Simulation summary

- Ba3Pt7Al2 (R-3m): r²SCAN nearest neighbours (Pt–Al) 2.51 Å, nearest neighbours (Pt–Pt) 2.82 Å, nearest neighbours (Ba–Al) 3.32 Å, nearest neighbours (Ba–Pt) 3.35 Å
- Ta2IrSe6 (C2/m): r2SCAN+rVV10 elastic constant (C11) 45.3 GPa, elastic constant (C12) 21.4 GPa, elastic constant (C13) 40.6 GPa, elastic constant (C22) 144 GPa, elastic constant (C23) 23.8 GPa, elastic constant (C33) 69.5 GPa